Computed values

PBEsol run on Ti₂MoAl₂ in C2/m, monoclinic finished: electronic DOS in a window of about ±0.2 eV centered on the Fermi energy = 0.688 states/eV per atom, G_VRH = 72.42 GPa, polycrystalline Young's modulus (Hill) = 185.0 GPa, ħω_p (directional average) = 3.277 eV, ρ × λ (directional average) = 15.30 10⁻¹⁶ Ω m², VRH Poisson's ratio = 0.277
HSE06 run on Pt₂Cu in I4/mmm, tetragonal finished: electronic DOS in a window of about ±0.2 eV centered on the Fermi energy = 0.754 states/eV per atom, Fermi velocity averaged over the Fermi surface = 5.148 10⁵ m/s